triclinic Pb₂Cd₂S₃Te (space group No. 1), point defect V_S⁰ (site 2 of 3), pure-element reservoirs, 32-atom supercell by r2SCAN+rVV10 => defect formation energy 2.52 eV
(100)-oriented tetragonal MoCo₂Pt surface (space group No. 119), 3.7 Å thick film by r2SCAN => E_surf 2.65 J/m²
trigonal RhCu₂ (space group No. 164) by SevenNet-l3i5 (machine-learned potential) => heat of formation 0.06 eV atom⁻¹
Fe3Pt (space group I4/mmm), (100) surface, 5.5 Å film by r2SCAN => work function φ 4.46 eV
SnS2 (space group R-3m), W substituting for Sn (site 1 of 2), 1 in 12 by SCAN+rVV10 (remark: doubtful: it includes the strain energy of another functional's geometry) => substitution energy 0.55 eV
Sr5Au2Sn5 (space group C2/m), neutral Sr-on-Sn antisite (8-fold site), 36-atom cell, from the pure elements by SOGGA11 (remark: doubtful: it includes the strain energy of another functional's geometry) => defect formation energy 1.77 eV
TaWS4 (space group Pmmn), Nb substituting for Ta, 1 in 4 by TM (remark: doubtful: it includes the strain energy of another functional's geometry) => substitution energy -0.07 eV
trigonal MgCd₅Se₂Te₄ (space group No. 156) by HSE06 => computed largest spacing between adjacent energy levels near the Fermi level 1.291 eV, computed HOMO-LUMO gap 1.291 eV
MgZrN2 (space group I41/amd), (110) surface, 7.9 Å film by mTASK => CBM depth below vacuum 1.39 eV
Li3Ba2NbN4 (space group C2/c), (001) surface, 14.3 Å film by r2SCAN+SOC => computed band gap 2.02 eV
cubic KVCl₆ (space group No. 216), point defect v_V⁰, cell size N_atoms = 32 by r2SCAN => total spin moment ms of the cell 1 Bohr magnetons, maximum spin magnetic moment on a single atom 0.553 Bohr magnetons
orthorhombic CaAl₄ (space group No. 69) by HISS => computed band gap 0.00 eV
hexagonal TaW₃S₂Se₆ (space group No. 187), point defect S_Se⁰ (site 2 of 3), cell size N_atoms = 48 by r2SCAN+D3(BJ) => mean outward displacement of first-shell atoms from the defect site -0.027 Å, maximum change in position of a host atom 0.027 Å
Ag2SiS3 (space group Cmc21), Ga substituting for Si, 1 in 6 by PET-OMat-S (machine-learned potential) => substitution energy 0.17 eV
tetragonal VZn₂Ga (space group No. 123), point defect Zn_Ga⁰, pure-element reservoirs, 32-atom supercell by r2SCAN => defect formation energy 0.18 eV
(001)-oriented monoclinic Ti₂Pd₅ surface (space group No. 15), 7.1 Å thick film by HSE06 => computed band gap 0.00 eV
(001)-oriented orthorhombic rubidium pentafluoroantimonate surface (space group No. 63), 10.2 Å thick film by HSE06 => computed band gap 5.28 eV
tetragonal YMnPdSi₂ (space group No. 119) by PET-OMat-S (machine-learned potential) => B0 80 GPa
NbRhCuIn (space group F-43m) by r2SCAN+rVV10 => heat of formation -0.28 eV atom⁻¹
K2AuAgO4 (space group Amm2) by MACE-MPA-0 (machine-learned potential) => B0 28 GPa
triclinic Sn₄Si₄C₃Ge₅ (space group No. 1), point defect As_Ge (site 1 of 5), sublattice concentration 1/10 by r2SCAN (remark: doubtful: it includes the strain energy of another functional's geometry) => substitution energy -0.09 eV
rhombohedral MgSc₃Fe₈ (space group No. 160), point defect V_Sc⁰ (next to 12 Fe, 3 Mg and 1 Sc), pure-element reservoirs, 36-atom supercell by MACE-MPA-0 (machine-learned potential) => defect formation energy 3.39 eV
tetragonal tribarium silicate (space group No. 140), point defect Ca_Ba (10-fold site), sublattice concentration 1/12 by r2SCAN => computed largest spacing between adjacent energy levels near the Fermi level 4.291 eV, computed HOMO-LUMO gap 4.291 eV
LaPt3Cu2 (space group P6/mmm), neutral La-on-Cu antisite, 36-atom cell, from the pure elements by PBEsol (remark: doubtful) => defect formation energy 0.76 eV
(001)-oriented tetragonal Ta₂W surface (space group No. 139), 14.6 Å thick film by HSE06 => work function φ 3.97 eV
cubic Ba₂ScRuO₆ (space group No. 225), point defect Rb_Ba, sublattice concentration 1/6 by PBEsol (remark: not the ground state) => substitution energy 3.74 eV
orthorhombic ZrSnTe₄ (space group No. 74) by r2SCAN-L => D(E) averaged from about 0.4 eV below to about 0.4 eV above EF 0.482 states/eV per atom
ZrPd6Au2 (space group C2/m), (100) surface, 4.2 Å film by HISS => D(E) averaged from about 0.2 eV below to about 0.2 eV above EF 0.547 states/eV per atom
CoTeMoO6, sheet by r2SCAN+rVV10 => maximum spin magnetic moment on a single atom 2.644 Bohr magnetons
Mg2Ag3PdAl4 (space group P1) by SOGGA => heat of formation -0.24 eV atom⁻¹
Bi2Se3O10 (space group C2/c), Si substituting for Se (3-fold site), 1 in 6 by PBEsol => substitution energy -4.67 eV
tetragonal La₂Zn₂In (space group No. 127), point defect Laᵢ⁰, cell size N_atoms = 30 by WC => D(E) averaged from about 0.4 eV below to about 0.4 eV above EF 0.820 states/eV per atom